DFT results

formula, symmetry, case, functional, lowest optical phonon at the zone centre (negative if imaginary) [cm⁻¹]
Bi2O2S, P-3m1, -, HSE, 66.22
Sr2CaPt3Si6, C2/m, -, r²SCAN, 53.68
ZnO, F-43m, "+2.4% uniaxial strain along [001], other dimensions held", PBEsol0, 384.1
NaRhBr6, R-3, -, r²SCAN, 53.06
SnSiC, P-3m1, "+3% uniaxial strain along [1-100], other dimensions held", r²SCAN, 77.81
alpha-hexacelsian (BaAl2Si2O8), -, -, HSE, 79.39
MgPt2Si2, C2/m, -, GGA-PBEsol, 99.52
LaIn2SbTe6, Pm, -, rVV10, 16.12
MgAg2Al2, C2/m, "+3.6% biaxial strain in the (001) plane, other dimensions held", GGA-PBEsol, 60.82
GeSe, P3m1, -, DFT-LDA, 178.7
SrNiCuAl, R3m, -, PET-OMat-S (machine-learned potential), 79.75
SnGe, P-3m1, at 4 GPa, MACE-MPA-0 (machine-learned potential), 48.69